{"formula": "GaMnY₃S₇", "sg": "P6₃", "xc": "HSE06 hybrid DFT", "high-frequency relative permittivity": 6.41, "refractive index": 2.53, "birefringence Δn": 0.058, "R (below Eg)": 0.188, "clamped-ion polarisability [Å³ per formula unit]": 38.4}
{"formula": "V₂TiSe₄", "sg": "C2/m", "xc": "r2SCAN meta-GGA", "vibrational contribution to the free energy at 50 K [meV/atom]": 32, "vibrational contribution to the free energy at 100 K [meV/atom]": 28, "vibrational contribution to the free energy at 200 K [meV/atom]": 11, "vibrational contribution to the free energy at 298 K [meV/atom]": -18, "vibrational contribution to the free energy at 600 K [meV/atom]": -148, "vibrational contribution to the free energy at 1000 K [meV/atom]": -379}
{"formula": "zircon-type VPrO₄", "case": "at 300 kelvin", "xc": "r2SCAN meta-GGA", "force from third-order IFCs as % of that from second-order IFCs at classical thermal displacements": 14, "four-phonon share of heat-carrying phonon scattering in per cent": 7, "percentage of lattice thermal conductivity from wave-like tunnelling": 3}
{"formula": "KSb2", "sg": "C2/m", "xc": "r²SCAN+rVV10", "potassium phonon band centre [cm-1]": 98, "antimony phonon band centre [cm-1]": 98}
{"formula": "Y3IrO6", "sg": "R-3", "xc": "r2SCAN meta-GGA", "remark": "without LO-TO splitting", "highest-frequency Γ mode without LO–TO splitting [cm-1]": 639}
{"formula": "NbCs₂I₂Br₄", "sg": "I4/mmm", "xc": "r²SCAN+rVV10", "average on-site force constant of Cs [N/m]": 20, "average on-site force constant of Nb [N/m]": 173, "average on-site force constant of I [N/m]": 58, "average on-site force constant of Br [N/m]": 59}
{"formula": "delafossite ScCuO₂", "sg": "R-3m", "case": "n-type carriers", "xc": "HSE06 + SOC", "thermoelectric power (TEP) at 300 K with doping of 1e+18 per cubic centimetre [μV/K]": -570, "thermoelectric power (TEP) at 300 K with doping of 1e+19 per cubic centimetre [μV/K]": -373, "thermoelectric power (TEP) at 300 K with doping of 1e+20 per cubic centimetre [μV/K]": -187, "thermoelectric power (TEP) at 300 K with doping of 1e+21 per cubic centimetre [μV/K]": -63}
{"formula": "PtMgBa₃O₆", "sg": "R-3c", "case": "n-type carriers", "xc": "r²SCAN + SOC", "remark": "The electrons are so heavy that they may hop rather than move in bands, which the calculation assumes", "thermoelectric power (TEP) at 900 K with doping of 1e+18 per cubic centimetre [μV/K]": -860, "thermoelectric power (TEP) at 900 K with doping of 1e+19 per cubic centimetre [μV/K]": -661, "thermoelectric power (TEP) at 900 K with doping of 1e+20 per cubic centimetre [μV/K]": -463, "thermoelectric power (TEP) at 900 K with doping of 1e+21 per cubic centimetre [μV/K]": -263}